formula; space group; system; functional; remark; result; expt.
KIO₂F₂ (potassium difluoroiodate); Pca2₁; -; r2SCAN; -; clamped-ion dielectric permittivity ε(∞) 2.73; -
TiRu₂Si; Fm-3m; -; r2SCAN; -; net magnetic moment μ 0.0 μB/atom; -
CdN₂H₆Br₂; C2/m; -; r2SCAN+D4; -; volume 13 Å^3/atom; -
alpha-tellurium dioxide; P4₁2₁2; -; G₀W₀@r2SCAN, before the exciton; -; computed E_g (G0W0, no excitonic correction) 4.59 eV; -
GaCoPr₂O₆; R-3; -; r2SCAN+U; -; "ρ_calc 7.51 g cm⁻³; E_hull (compound itself excluded from the hull) -2 meV per atom"; -
NaGeSbTe₃; P3m1; -; r2SCAN+rVV10; -; ε(0) 118; -
rhombohedral antimony(III) selenide; -; -; r2SCAN+rVV10; -; formation enthalpy -0.3 eV/atom; Sb2Se3 (Pnma): formation enthalpy = -30.5 kcal/mol (298 K, high-temperature calorimetry)
CeBaF₆; R-3; -; r2SCAN; -; computed electronic band gap 3.1 eV; -
CuNb₂N; P6₃/mmc; -; PBE; -; net magnetic moment μ 0.0 μB/atom; -
Be₂CuB; Fm-3m; -; r2SCAN; -; "ρ_calc 4.71 g cm⁻³; atomization energy per atom 4.09 eV/atom; DOS at the Fermi level 0.192 per eV per atom"; -
Fe₃Cr₂B₄; Immm; -; r2SCAN; -; net magnetic moment μ 1.1 μB/atom; -
TaNS; Pmmn; -; GLLB-SC; -; computed offset of the lowest direct bandgap above the fundamental bandgap with the GLLB-SC functional 0.11 eV; -
Ni₂SrGe; P6₃/mmc; -; r2SCAN; -; "ρ_calc 6.06 g cm⁻³; E_hull (compound itself excluded from the hull) 2 meV per atom; atomization energy per atom 4.16 eV/atom; DOS at the Fermi level 0.55 per eV per atom"; -
ZnGa2GeO6; R3; -; a calculation of effective masses (r2SCAN on HSE06's structure, without spin-orbit coupling); -; "average effective mass of holes 3.34 m_0; electron density-of-states effective mass 0.26 m_0; effective electron mass m_n* in the direction of lowest mass 0.26 m_0; effective electron mass m_n* in the direction of largest mass 0.26 m_0; interband spacing to the next-higher band at the electron band edge 3.84 eV; DOS effective mass m_d* for holes 8.01 m_0"; -
Sc₂BN; Cmcm; -; r2SCAN; -; net magnetic moment μ 0.0 μB/atom; -
TaKB₂O₆; Pmn2₁; -; r2SCAN+rVV10; -; volume 13 Å^3/atom; -
ZrCs₄Te₃Se; Pnma; gap: HSE06, wavelength: 589, thickness: 500; r2SCAN+rVV10 with independent particles and HSE06's gap, at long wavelengths; -; "n(0) (IPA) 2.09; independent-particle birefringence Δn in the long-wavelength limit 0.033"; -
B₂C₂O₇; R32; -; r2SCAN; -; volume 10 Å^3/atom; -
Rb2CO3; P63/mmc; -; r2SCAN; -; "clamped-ion dielectric permittivity ε(∞) 2.32; lowest zone-center optical phonon frequency 3 1/cm; highest zone-centre phonon wavenumber with the longitudinal-optical (LO) correction 1498 1/cm"; -
B2 PdCa; -; neutral palladium-site vacancy; r2SCAN; -; "E_vac (most electronegative element) 1.09 eV; total magnetic moment change ΔM upon vacancy formation 0.00 μB"; -
PdAsPo; P2₁3; -; r2SCAN+rVV10; -; "ρ_calc 9.68 g cm⁻³; E_hull (compound itself excluded from the hull) 72 meV per atom; atomization energy per atom 3.55 eV/atom; DOS at the Fermi level 0.46 per eV per atom"; -
NaZnP; P-6m2; -; r2SCAN; -; volume 21 Å^3/atom; -
Cs₂UO₂Br₄ (cesium uranyl bromide); C2/m; -; r2SCAN; -; formation enthalpy -2.3 eV/atom; -
Pd₂LiH₂; P-3m1; -; anisotropic Eliashberg theory in PBEsol; -; T_c obtained by solving the anisotropic Eliashberg equations 0.0 K; -
RbTaO₃ (rubidium tantalate); Amm2; -; HSE06; -; computed electronic band gap 3.8 eV; -
Nb3AsI6; P-6; -; r2SCAN+rVV10; -; "ρ_calc 5.40 g cm⁻³; E_hull (compound itself excluded from the hull) 14 meV per atom; atomization energy per atom 3.87 eV/atom"; -
Bi₂ICl; C2/m; -; r2SCAN+D3; -; computed electronic band gap 0.6 eV; -
TaC₂O₄; Fmmm; -; r2SCAN+rVV10; -; volume 15 Å^3/atom; -
PbV₂O₆ (lead metavanadate); P-3; -; r2SCAN, averaged at 300 K; -; average effective mass of holes 1.35 m_0; -
AgRbTe; P4/nmm; -; r2SCAN+rVV10, averaged at 300 K; -; average effective mass of holes 0.71 m_0; -
HfAl₂MgN₄; R3m; -; r2SCAN; -; "ρ_calc 5.92 g cm⁻³; atomization energy per atom 5.88 eV/atom"; -
IrGdLiH₆; F-43m; -; r2SCAN; the magnetic order is undecided; "largest atomic magnetic moment 6.88 μB; magnetisation μ_0M 0.00 T; Fermi-level spin polarization magnitude 0.0 %; energy advantage of parallel spin alignment over the best alternative arrangement -3.8 meV per magnetic atom"; -